Simulation summary

* Ba2CdWO6 (I4/m), under 4 GPa: DFT-HSE06 lowest optical-branch frequency at the BZ center (negative for an imaginary mode) 41.12 1/cm